Calculated properties

Al1 As1 Ga3 N3 (#156) was studied in MACE-MPA-0 (machine-learned potential), where its lowest zone-center optical phonon frequency (negative if imaginary) equals 64.17 cm⁻¹.

As1 Br1 Cl2 (#1) (under 6 GPa) was studied in r2SCAN+D3(BJ), where its lowest zone-center optical phonon frequency (negative if imaginary) equals 76.00 cm⁻¹.

Within MACE-MPA-0 (machine-learned potential), Cu8 Mn1 (#139) (with the lattice vectors of MnPt8) (remark: without LO-TO splitting) is found to have a highest-frequency Γ mode without LO–TO splitting of 139 cm⁻¹.

Within PET-OMat-S (machine-learned potential), Zr2Al (I4/mcm) is found to have a heat of formation of -0.3 eV/atom.

FeRh2In (P4/mmm) (at 12 GPa) was studied in DFT-HSE06, where its V/N equals 14 A^3/atom.

Within DFT-r2SCAN, Cu2 Ge1 S2 Te1 (#8) is found to have a highest phonon frequency at q = 0 for the cell used in the calculation of 374.8 cm⁻¹.

Within DFT (LDA), Sn2TiSe6 (C2/m) is found to have an electronic DOS in a window of about ±0.2 eV centered on the Fermi energy of 0.396 states/eV per atom.

Within DFT-PBEsol, CuHg2AlSe4 (I-42m) is found to have a bulk modulus B of 61 GPa.

Within PET-OMAD-S (machine-learned potential), As2 Sc3 (#166) is found to have a bulk modulus B of 66 GPa.

Within DD-RSH-CAM, K1 Li1 O4 Zn3 (#8) is found to have a calculated band gap E_g of 5.1 eV.

Within DFT-HSE06, Be1 Hg3 S3 Te1 (#160) is found to have a conduction-band effective mass of 0.12 m_0.

Within MS1, Ge2 In1 O7 Y1 (#5) is found to have a V/N of 14 A^3/atom.

Mg4Te3S (Cm) was studied in SCAN+rVV10, where its hole effective mass m_h* harmonically averaged over directions equals 0.544 m_0 and its ΔE_mix vs. P63mc MgTe and P63mc MgS equals 41.61 meV per atom.

Within DFT-HSE06, S1 Zr2 (#194) (uniaxially strained by +1.5% along [0001]) is found to have a calculated band gap E_g of 0.0 eV.

Mg2Zn2S3Te (R3m) (+1.5% biaxial strain in the (0001) plane) was studied in DFT-HSE06, where its lowest zone-center optical phonon frequency (negative if imaginary) equals 36.78 cm⁻¹.

Within DFT-r2SCAN, Cl6 Ge1 K2 (#87) (shear strain of +1.5% between the [100] and [001] directions) is found to have a lowest zone-center optical phonon frequency (negative if imaginary) of 22.01 cm⁻¹, a mean clamped-ion dielectric constant of 2.829 and a directionally averaged long-wavelength refractive index of 1.682.

Within HISS, Bi1 Ca2 Cd2 K4 Sb3 (#42) is found to have a calculated band gap E_g of 1.3 eV.

Within DFT-PBEsol, P3 Sr1 (#12) is found to have a lowest zone-center optical phonon frequency (negative if imaginary) of 70.38 cm⁻¹.

Within PET-MAD-S 1.6 (machine-learned potential), Al2 Ru1 W1 (#63) (remark: without LO-TO splitting) is found to have a highest-frequency Γ mode without LO–TO splitting of 383 cm⁻¹.

Within DFT-PBEsol, Al2 Br1 Cu1 Se3 (#8) is found to have a bulk modulus B of 37 GPa.

Within DFT-PBEsol, Ti6ZnSn (Pm-3) is found to have a heat of formation of -0.2 eV/atom.

Within DFT-r2SCAN, Li2 Sc1 Se4 Y1 (#10) is found to have a static relative permittivity of 21.

Within SevenNet-0 (machine-learned potential), CrTaAs2 (P-3m1) (remark: doubtful: it relaxed to a cell whose proportions differ from the given one's by over 8%) is found to have a V/N of 17 A^3/atom.

Ir1 Ni1 Si4 (#166) was studied in DFT-PBEsol, where its electronic DOS in a window of about ±0.2 eV centered on the Fermi energy equals 0.222 states/eV per atom, its G_Hill equals 45.35 GPa, its modulus of elasticity (Hill average) equals 125.3 GPa, its stiffness matrix element C11 equals 237.1 GPa, its stiffness matrix element C12 equals 145.2 GPa and its stiffness matrix element C13 equals 138.6 GPa.

Within DD-r2SCANH, Bi1 In2 S2 Sb1 (#8) is found to have a calculated direct band gap of 1.764 eV.

N2 Ta1 Ti1 (#36) was studied in DFT-r2SCAN, where its electronic DOS in a window of about ±0.2 eV centered on the Fermi energy equals 0.609 states/eV per atom.

ScCo (Pm-3m) was studied in DFT (LDA), where its heat of formation equals -0.4 eV/atom.

Within DD-RSH-CAM, BeZnSe2 (R3m) is found to have a calculated band gap E_g of 3.8 eV.

Al1 Cu1 Ir1 Nb1 (#216) was studied in DFT-HSE06, where its calculated direct band gap equals 1.597 eV.

Ag1 W5 (#65) (+2% (001) biaxial strain, out-of-plane dimension fixed) was studied in DFT-PBEsol (remark: without LO-TO splitting), where its highest-frequency Γ mode without LO–TO splitting equals 191 cm⁻¹.

Ga1 In3 Sb4 (#121) was studied in DFT-HSE06 (remark: doubtful: it includes the strain energy of another functional's geometry), where its heat of formation equals -0.2 eV/atom.

H4 S3 Se1 Sr2 (#8) (uniaxially strained by -3% along [001]) was studied in rVV10, where its lowest zone-center optical phonon frequency (negative if imaginary) equals 28.32 cm⁻¹.